We ran r²SCAN on Cd2Ge2As3P (C2) and found that its cell volume per atom is 25 Å3/atom. We ran PET-OMat-S (machine-learned potential) on cubic RhAsS (P213) and found that its cell volume per atom is 17 Å3/atom.